Simulation summary

Q: What does r2SCAN+rVV10 give for Sr3PbSeS3 [P4/mmm]?
A: The volumetric mass density is 4.83 g/cc, the decomposition energy (negative if stable) is 13 meV/atom and the E_coh is 4.63 eV atom⁻¹.

Task: estimate the Meep, on r2SCAN result for Mn2Ni8Ga3Al2Si [R3m].
Answer: image contrast of the mask's dense lines 96.0 % and mask's best-focus shift between two pitches 5.8 nm

Task: estimate the r2SCAN+rVV10 result for AlBPN [R3m].
Answer: E_f -0.90 eV atom⁻¹

Task: estimate the DFT-r2SCAN result for MnTcN(0001) surface [P63mc].
Answer: γ_surf 2.14 J m⁻²

Q: What does G₀W₀@r2SCAN (with r2SCAN's spin-orbit coupling added) give for CdGeS [Imm2]?
A: The calculated smallest direct gap from G0W0 with spin-orbit coupling is 0.81 eV and the calculated direct QP gap minus fundamental QP gap (G_0W_0, SOC included) is 0.00 eV.

Task: estimate the DFT-r2SCAN result for AgCd2InSb4 [Pc].
Answer: volumetric mass density 6.69 g/cc, decomposition energy (negative if stable) 55 meV/atom and E_coh 2.26 eV atom⁻¹

Q: What does DFT-r2SCAN give for La9Al5S21 [R3]?
A: The V/N is 23.5 Å3/atom.

Task: estimate the DFT-r2SCAN result for SrAlSn [P-3m1].
Answer: V/N 29.4 Å3/atom